Within LAK on r2SCAN geometries, an In atom (bonded to 5 O; 3.07 Å from the defect) at an O vacancy holding one H (charge -1; as H on metal; the missing O was bonded to 3 In and 1 Ga; nearest metals Ga at 2.0 Å, In at 2.2 Å, In at 2.3 Å, In at 2.7 Å and In at 3.0 Å) in low-density a-InGaZnO4 model with ρ = 5.53 g·cm⁻³ (remark: such values missed their lab check, which had only other elements; a learned potential made the glass; metals trap two of the electrons, and in HSE06 such forms are almost never as stable as charge +1) is found to have a nuclear quadrupole interaction constant C_Q(¹¹⁵In) of -292 MHz.